With HSE06 on r²SCAN geometries, we obtain for an O atom (bonded to 1 In, 1 Ga and 1 Zn; 3.94 Å from the defect) at an O vacancy (charge +2; the missing O was bonded to 1 In and 2 Zn; nearest metals Zn at 2.2 Å, In at 2.4 Å, Zn at 3.0 Å, Ga at 3.1 Å and Ga at 3.2 Å) in a-InGaZnO4 (low density, 5.24 g/cc) (remark: such values missed their lab check; a learned potential made the glass) an oxygen-17 quadrupolar coupling C_Q of 4.44 MHz. Calculations on the gas-phase formation of Mo(NH2NH)Cl4 and HCl from MoCl5 and N2H4 by protonolysis with ωB97M-V//ωB97X-D3(BJ) (remark: this method missed its lab check on activation energies) yield a 298 K activation enthalpy for the doublet channel measured from the separated-reactant asymptote of -36.2 kJ mol⁻¹. With ωB97M-V/SMD//B3LYP-D4, we obtain for the third intermediate in the aqueous cleavage of the Ge-Ge bond of Ge(SiH3)2(OH)-GeH3 (a cluster model of SiGe) by water (3 further explicit waters, in pure water, associative path; at this point: with the bond broken and a new group on the center) an IAO charge on the central Ge atom of 0.80 e and an IAO atomic charge on the departing Ge atom of -0.29 e. Calculations on an O atom (in CO; bonded to C) of the adsorbed product of the step CoCp(CO)2 → Co(C5H5)(CO)* + CO* on clean (111) surface of iridium (adsorption density 0.98 nm⁻²) with r²SCAN+rVV10 (remark: the product may have lower forms) yield an interatomic distance between bonded O and C atoms of 1.19 Å and a height above the topmost non-hydrogen atom of the adsorbate-free surface of 2.6 Å.